Computed values

Mg2CdZnS4 (space group I-42m) | r2SCAN+rVV10 | volume 22.2 A^3/atom
Zn4Cr3P8O28Te (space group P1) | r2SCAN+U | volume 12.0 A^3/atom
Cu72AuSi23 (space group P-6m2) | r2SCAN | volume 11.7 A^3/atom
CaIrZn3 (space group P4/nmm) | r2SCAN | volume 19.2 A^3/atom
MgHgSi2As4 (space group I-4) | r2SCAN | volume 23.7 A^3/atom
Sc4Mg (space group I4/mmm) | r2SCAN+rVV10 | volume 24.5 A^3/atom
MgTiN2 (space group R-3m) | optB86b-vdW | volume 9.8 A^3/atom
Sc10Ga3Te3 (space group P-62m) | r2SCAN | volume 21.7 A^3/atom